Nb [Im-3m], free-standing 0.66 nm thick (100) film, 4 atomic layers by r²SCAN (remark: magnetic here, unlike the bulk, perhaps spuriously; functionals differ widely on its moments) => electronic density of states at the Fermi energy, N(E_F) 1.14 states/(eV atom)